DFT results

Task: estimate the r2SCAN result for K2ScRuO6 (Amm2).
Answer: ΔHf -1.80 eV/atom

Q: What does LDA give for PbZn2Te3 (Imm2)?
A: The ΔHf is -0.26 eV/atom.

Task: estimate the LDA result for orthorhombic In2CdGeSb2As2 (#42).
Answer: ΔHf -0.05 eV/atom

Q: What does HSE06 give for tetragonal Pd3CuSc4 (#123) (remark: doubtful: it includes the strain energy of another functional's geometry)?
A: The ΔHf is -0.87 eV/atom.

Task: estimate the PET-OMat-S (machine-learned potential) result for rhombohedral GaAgPdBa (#160).
Answer: ΔHf -0.48 eV/atom

Task: estimate the SG4 result for rhombohedral TaYN2 (#166).
Answer: ΔHf -1.50 eV/atom

Q: What does PET-OMat-S (machine-learned potential) give for tetragonal PbHg2GeP4 (#82)?
A: The ΔHf is 0.13 eV/atom.

Q: What does LDA give for rhombohedral Ga5In2As7 (#160) (remark: doubtful: it includes the strain energy of another functional's geometry)?
A: The ΔHf is -0.27 eV/atom.

Task: estimate the PBEsol result for rhombohedral CdSiBr6 (#148).
Answer: ΔHf -0.77 eV/atom

Q: What does r2SCAN give for Rb3NaAuICl2 (Pm)?
A: The ΔHf is -1.55 eV/atom.

Q: What does PBEsol give for trigonal Ni2CaMgP2 (#164)?
A: The ΔHf is -0.79 eV/atom.

Q: What does rSCAN give for TiNbAl2 (Pmn21) (remark: doubtful: it includes the strain energy of another functional's geometry)?
A: The ΔHf is -0.38 eV/atom.

Task: estimate the HSE06 result for orthorhombic VK2Cl3F (#71) (remark: not the ground state).
Answer: ΔHf -2.28 eV/atom

Q: What does PBEsol give for tetragonal Rh2Ru4NbTa (#123)?
A: The ΔHf is -0.30 eV/atom.

Task: estimate the r2SCAN result for orthorhombic Fe2MnSi3 (#65).
Answer: ΔHf -0.18 eV/atom

Task: estimate the PBEsol result for monoclinic Bi2O2S (#15).
Answer: ΔHf -0.93 eV/atom